{"compound": "eitelite Na2MgC2O6", "system": "Pb on the Na site (Pb_Na), 1/8 substitution", "method": "r2SCAN+D3(BJ)", "net magnetic moment of the simulation cell (spin only) [Bohr magnetons]": 1, "largest atomic spin magnetic moment [Bohr magnetons]": 0.202}
{"compound": "α-TiCl3", "system": "2D form, 1-layer slab", "method": "LDA", "formation energy from the elements [eV/atom]": -1.9}